Ba$_2$PtAu$_6$Bi (C2/m)
functional: DFT-r2SCAN
mean interband ε2 from 800 to 2500 nm: 36

BaLaPd8B2 (P6/mmm)
functional: DFT-r2SCAN
mean interband ε2 from 800 to 2500 nm: 37

ScTaFe$_2$ (P4/mmm)
functional: DFT-r2SCAN
mean interband ε2 from 800 to 2500 nm: 30

ordered CaAu$_2$Sn$_{0.5}$Ge$_{1.5}$ (P$\bar{4}$m2)
functional: DFT-r2SCAN
mean interband ε2 from 800 to 2500 nm: 30

Fe$_2$WSi (P4/mmm)
functional: DFT-r2SCAN
mean interband ε2 from 800 to 2500 nm: 39

TiCuSn$_2$ (P4/nmm)
functional: DFT-r2SCAN
mean interband ε2 from 800 to 2500 nm: 30

YPd$_7$Sn$_2$ (I4/mmm)
functional: DFT-r2SCAN
mean interband ε2 from 800 to 2500 nm: 25

K$_2$Hg$_2$Bi (Immm)
functional: r2SCAN+rVV10
mean interband ε2 from 800 to 2500 nm: 3.3

ZrTa$_6$Sn$_6$ (P6/mmm)
functional: DFT-r2SCAN
mean interband ε2 from 800 to 2500 nm: 36

RhIrPt (P3m1)
functional: DFT-r2SCAN
mean interband ε2 from 800 to 2500 nm: 86

RhCuIn$_2$ (P4/mmm)
functional: DFT-r2SCAN
mean interband ε2 from 800 to 2500 nm: 18

Ta$_2$WRh (P4/mmm)
functional: DFT-r2SCAN
mean interband ε2 from 800 to 2500 nm: 38

Hf$_4$BTe$_5$ (C2/m)
functional: r2SCAN+rVV10
mean interband ε2 from 800 to 2500 nm: 16

Sc$_2$MgRh$_5$B$_2$ (P4/mbm)
functional: DFT-r2SCAN
mean interband ε2 from 800 to 2500 nm: 26

Sc$_2$SiSe (Cmcm)
functional: DFT-r2SCAN
mean interband ε2 from 800 to 2500 nm: 18

Hf$_5$Ir$_6$Zn (Immm)
functional: DFT-r2SCAN
mean interband ε2 from 800 to 2500 nm: 23

Sr$_2$Pd$_6$Sb$_3$ (P$\bar{6}$2m)
functional: DFT-r2SCAN
mean interband ε2 from 800 to 2500 nm: 31

CaAu$_{11}$Al (C2/m)
functional: DFT-r2SCAN
mean interband ε2 from 800 to 2500 nm: 45

Ba$_3$LaAg$_4$ (P4/mmm)
functional: DFT-r2SCAN
mean interband ε2 from 800 to 2500 nm: 13

Ca$_2$RuPtSn$_4$ (Amm2)
functional: DFT-r2SCAN
mean interband ε2 from 800 to 2500 nm: 27

BaCuZnSi$_2$ (I$\bar{4}$m2)
functional: DFT-r2SCAN
mean interband ε2 from 800 to 2500 nm: 14

Ca$_2$Pt$_8$Si (Amm2)
functional: DFT-r2SCAN
mean interband ε2 from 800 to 2500 nm: 48

Nb3WMo4 (P4/mmm)
functional: DFT-r2SCAN
mean interband ε2 from 800 to 2500 nm: 31

Ba2Pd8P (Amm2)
functional: DFT-r2SCAN
mean interband ε2 from 800 to 2500 nm: 30

HfPt$_8$Cu$_2$ (C2/m)
functional: DFT-r2SCAN
mean interband ε2 from 800 to 2500 nm: 65

Mg$_2$AgGa (P4/mmm)
functional: DFT-r2SCAN
mean interband ε2 from 800 to 2500 nm: 47

BaCu$_2$Si$_2$ (I4/mmm)
functional: DFT-r2SCAN
mean interband ε2 from 800 to 2500 nm: 12

YCoAl$_3$ (Pnma)
functional: DFT-r2SCAN
mean interband ε2 from 800 to 2500 nm: 36

YAu$_{11}$Ga (C2/m)
functional: DFT-r2SCAN
mean interband ε2 from 800 to 2500 nm: 47

Ti3Ga4 (I4/mmm)
functional: DFT-r2SCAN
mean interband ε2 from 800 to 2500 nm: 25

SnSbF$_6$ (Fm$\bar{3}$m)
functional: DFT-r2SCAN
mean interband ε2 from 800 to 2500 nm: 0.00

Pd$_{12}$PtSb$_3$ (P4/mmm)
functional: DFT-r2SCAN
mean interband ε2 from 800 to 2500 nm: 67